First-principles data

Calculations on Tc4RuB2 (No. 15) (pair: Ru Tc) with a learned potential yield a lowest two-atom swap energy from a machine-learned potential (MLIP-relaxed cells, no DFT relaxation) of -0.10 eV and a machine-learned potential energy difference, lowest competing ordering minus the given structure, in cells relaxed by that potential and not by DFT (smallest cells, or any size if clearly below that structure) of -12 meV per atom.